Calculated properties

compound, space group, system, functional, remark, result, experimental value
Nb₂FeC, R3̄m, "double counting: fixed, bands: pbesol, kelvin: 600", "PBEsol+DMFT at 600 K with a fixed double counting, paramagnetic", -, PM-state E_gap (DMFT) 0.0 eV; largest screened local moment along one axis from paramagnetic DMFT 2.00 Bohr magnetons; maximum DMFT instantaneous local moment √⟨m_z²⟩ 2.45 Bohr magnetons, -
Lu₂FeCoC₂, Pmmm, "double counting: fixed, bands: r2scan, kelvin: 600", "r²SCAN+DMFT at 600 K with a fixed double counting, paramagnetic", -, PM-state E_gap (DMFT) 0.0 eV; largest screened local moment along one axis from paramagnetic DMFT 0.99 Bohr magnetons; maximum DMFT instantaneous local moment √⟨m_z²⟩ 1.90 Bohr magnetons, -
Co₃Pd₃GeSi₂, P6̄2m, "double counting: fixed, bands: pbesol, kelvin: 600", "PBEsol+DMFT at 600 K with a fixed double counting, paramagnetic", -, PM-state E_gap (DMFT) 0.0 eV; DMFT mass enhancement 1.71; electronic specific heat coefficient γ per formula unit from dynamical mean-field theory 36.4 mJ/(mol K²); largest screened local moment along one axis from paramagnetic DMFT 0.49 Bohr magnetons; maximum DMFT instantaneous local moment √⟨m_z²⟩ 1.42 Bohr magnetons, -
Tl₂ScTiTe₄, P2/m, "double counting: fixed, kelvin: 600", "PBEsol+DMFT at 600 K with a fixed double counting, paramagnetic", -, PM-state E_gap (DMFT) 0.0 eV; DMFT mass enhancement 1.70; electronic specific heat coefficient γ per formula unit from dynamical mean-field theory 24.1 mJ/(mol K²); largest screened local moment along one axis from paramagnetic DMFT 0.80 Bohr magnetons; maximum DMFT instantaneous local moment √⟨m_z²⟩ 1.65 Bohr magnetons, -
Fe₄Co₃Ni, P2/m, -, "PBEsol+DMFT at 600 K with a fixed double counting, paramagnetic", -, PM-state E_gap (DMFT) 0.0 eV; maximum DMFT instantaneous local moment √⟨m_z²⟩ 2.68 Bohr magnetons; largest screened local moment along one axis from paramagnetic DMFT 2.41 Bohr magnetons, -
LaTiN₂, P4/nmm, "double counting: fixed, bands: r2scan, kelvin: 600", "r²SCAN+DMFT at 600 K with a fixed double counting, paramagnetic", -, PM-state E_gap (DMFT) 0.0 eV; DMFT mass enhancement 1.05; largest screened local moment along one axis from paramagnetic DMFT 0.07 Bohr magnetons; maximum DMFT instantaneous local moment √⟨m_z²⟩ 1.38 Bohr magnetons, -
YCoC, P4₂/mmc, "double counting: fixed, bands: r2scan, kelvin: 600", "r²SCAN+DMFT at 600 K with a fixed double counting, paramagnetic", -, PM-state E_gap (DMFT) 0.0 eV; largest screened local moment along one axis from paramagnetic DMFT 0.51 Bohr magnetons; maximum DMFT instantaneous local moment √⟨m_z²⟩ 1.48 Bohr magnetons, "YCoC (P42/mmc): band gap 0 eV (a metal, no gap)"
BaNdV₂O₆, P4/mmm, "double counting: following, bands: r2scan, kelvin: 600", "r²SCAN+DMFT at 600 K, paramagnetic", 4f levels left out; 4f moments left out, PM-state E_gap (DMFT) 0.0 eV; largest screened local moment along one axis from paramagnetic DMFT 0.99 Bohr magnetons; maximum DMFT instantaneous local moment √⟨m_z²⟩ 1.75 Bohr magnetons, -